Simulation summary

[LC-ωPBE-D3(BJ)/SMD//B3LYP-D4] aqueous-phase scission of the aluminum–oxygen bond in AlF2(H2O)-OAl(OH)2(H2O) (a molecular model for Al2O3) by the F⁻ ion, 3 further explicit waters, etchant at 1 mol/L, a path on which the metal first binds the new group (remark: this method missed its lab check; includes the metal's uptake of water; the metal may hold too few waters; forms with a further bridge, which can be much lower, were left out): ΔGRC relative to isolated reactants (T = 25 °C) = -18.4 kJ mol⁻¹, Gibbs energy ΔG of the post-reactive complex relative to the reactants at infinite separation (25 °C) = -31.2 kJ mol⁻¹
[LC-ωPBE-D3(BJ)/SMD//B3LYP-D4] Ge–H bond scission by OH⁻(aq) in the SiGe model cluster Ge(GeH3)(SiH3)2–H, 3 further explicit waters, etchant at 1 mol/L, direct path with no adduct (remark: this method missed its lab check): ΔGRC relative to isolated reactants (T = 25 °C) = 33.1 kJ mol⁻¹, ΔG‡ vs. separated reactants (Ge–O formation, Ge–H cleavage, H transfer, 25 °C) = 137.6 kJ mol⁻¹, Gibbs energy ΔG of the post-reactive complex relative to the reactants at infinite separation (25 °C) = 31.6 kJ mol⁻¹